Calculated properties

| Formula | System | Theory | Remark | Result |
|---|---|---|---|---|
| a-InGaZnO (In:Ga:Zn = 1:4:1) | Ga atom (neighbours O at 1.86, 1.91, 1.92, 1.94 and 1.98 Å; nearest metal Zn at 2.74 Å; 4.76 Å from the defect) at an O vacancy holding one H (charge 0; as H on metal; the missing O was bonded to 1 In and 3 Ga; nearest metals Ga at 1.8 Å, Ga at 2.0 Å, Ga at 2.4 Å, In at 2.5 Å and Ga at 3.3 Å) | r²SCAN | not checked against measurements; a learned potential made the glass; this method's Ga and In couplings were 30 to 70% too small in two measured radicals; the isotropic part lacks core polarization; this form is never the stable one in HSE06 | isotropic ⁶⁹Ga hyperfine coupling 48.9 MHz; principal ⁶⁹Ga hyperfine value (smallest in size) 45.9 MHz; principal ⁶⁹Ga hyperfine value (middle in size) 46.5 MHz; principal ⁶⁹Ga hyperfine value (largest in size) 54.4 MHz |
| substrate-free HfO2 film with a thickness of 8 cation layers, cut parallel to the (011) plane of the polar Pca21 crystal | top and bottom surfaces each with 2 adsorbed H2O per 37 Å² cell, polar direction c | r²SCAN+rVV10 | not checked against measurements; includes the effect of the field from its faces' net charge | excess energy per surface area (mean of both faces, relative to the crystal and free H2O at 0 K) 0.559 J/m²; energy relative to the bulk monoclinic (P21/c) phase and free H2O at 0 K 206.8 meV per cation |